compound  symmetry  case  theory  remark  result
Ca3GeO5  P-43m  -0.5% biaxial strain in the (001) plane  SevenNet-l3i5+D3(BJ) (machine-learned potential)  -  ΔE vs. the undeformed cell 0.199 meV per atom; mean biaxial stress (tension positive) -0.453 GPa
rhombohedral Sr$_{3}$LaAg$_{4}$ intermetallic  R$\bar{3}$m, rhombohedral  -  GAM  doubtful: it includes the strain energy of another functional's geometry  E$_{f}$ -0.06 eV/atom
trigonal NaLi$_{2}$AcBi$_{2}$ intermetallic  P$\bar{3}$m1, trigonal  -  HSE12s  -  calculated band gap E$_{g}$ 0.63 eV
orthorhombic strontium manganese iridium arsenide (SrMnIrAs$_{2}$)  F222, orthorhombic  -  r2SCAN  -  near-Fermi-level density of states (DOS, window half-width ≈ 0.4 eV) 0.460 states/eV per atom; maximum local spin moment 3.595 μB
trigonal iron cobalt silicide (FeCoSi)  P3m1, trigonal  -  SOGGA11  doubtful: it includes the strain energy of another functional's geometry  E$_{f}$ -0.24 eV/atom
tetragonal Co$_{3}$CuAl$_{4}$ intermetallic  P4/mmm, tetragonal  +2.4% uniaxial deformation along [100], cell otherwise fixed  AM05  -  calculated band gap E$_{g}$ 0.00 eV
Ga4NP2As  P3m1  -  LDA  doubtful: it includes the strain energy of another functional's geometry  E$_{f}$ -0.30 eV/atom
orthorhombic MnPt$_{2}$ intermetallic  Pnma, orthorhombic  -  TM  doubtful: it includes the strain energy of another functional's geometry  E$_{f}$ -0.39 eV/atom